Na2ThAs2 (P-3m1), neutral As vacancy, 45-atom cell by PBEsol (remark: doubtful) -> net spin moment of the cell 0.311 μB, largest spin moment on one atom 0.014 μB
Al₅AsTe₃Se (No. 44) by PET-OMAD-S (machine-learned potential) (remark: doubtful: the cell and its end members may not have kept one structure) -> energy of mixing from Al5AsSe4 and Al5AsTe4 in the Immm structure 10.85 meV/atom
RhIr₂Te₆ (No. 12), (100) slab, film thickness 10.0 Å by PET-OMat-S (machine-learned potential) -> surface energy 0.51 J/m2
Sr₃HfFe₂O₉ (No. 164), Ru dopant on a Fe site (Ru_{Fe}), 1 out of 6 by r²SCAN+rVV10 -> net spin moment of the cell 24 μB
RhSb₃Se₃S₅ (No. 8) by rMS-RPBEl (remark: doubtful: it includes the strain energy of another functional's geometry) -> formation energy -0.12 eV/atom
CaAuBi (No. 36), Mg dopant on an Au site (Mg_{Au}), 1 out of 8 by PBEsol -> density of states within about 0.4 eV of the Fermi level 0.306 states/eV per atom
W₃MoN₄ (No. 31), (010) slab, film thickness 11.4 Å by HSE06 -> density of states within about 0.2 eV of the Fermi level 0.325 states/eV per atom
MnPt₄Zn₃ (No. 47) by HISS -> calculated band gap 0.00 eV
Cs₂PdTe₂ (No. 55) by r²SCAN+D3(BJ) -> hole mass (harmonic mean over directions) 1.971 m_e
In2Ga2STe5 (Cm), (010) surface, 4.2 Å film by HISS -> electron affinity 4.08 eV
Fe₄Rh₅Cu (No. 123) by PBEsol -> density of states within about 0.2 eV of the Fermi level 0.823 states/eV per atom, spin polarisation near the Fermi level -19.87 %, shear modulus (Hill average) 87.55 GPa, Young's modulus (Hill average) 231.6 GPa, elastic constant C11 282.2 GPa, elastic constant C12 192.4 GPa
Rh₄PtGa₅ (No. 123) by r²SCAN+SOC (remark: doubtful: it includes the strain energy of another functional's geometry) -> formation energy -0.66 eV/atom